DFT results

HSE06@PBE run on 2H-LiTaS₂, -1.5% strain along [11̄00], no Poisson relaxation finished: calculated direct gap Eg,dir = 2.067 eV
r2SCAN run on YGe₃ (Cmcm) finished: elastic-constant Debye temperature TD = 371.9 K
LDA run on CdInAsTe (R3m) finished: cell volume per atom = 30 Å³ per atom
r2SCAN run on Nb5Fe (P4/mmm) finished: density ρ = 8.515 g/cm^3, average nearest-neighbor distance ⟨dNN⟩ = 2.780 Å, unit-cell edge length a = 3.236 Å, cell length c = 9.688 Å, average Fe-site bond length (8 nearest neighbors) = 2.733 Å
PBEsol run on Cs2MnF4 (I4/mmm) finished: bulk modulus B = 37 GPa
HSE06 run on Li₁₄Mn₂O₉ (P3̄), +2% isotropic strain within the (0001) plane finished: calculated energy band gap = 3.8 eV
mTASK run on RuCo₃Ni₃ (R3m), +2.25% isotropic strain within the (0001) plane finished: net magnetic moment μ = 1.3 μ_B/atom
HSE06 run on Au₂Si (Fm3̄m) finished: calculated energy band gap = 0.0 eV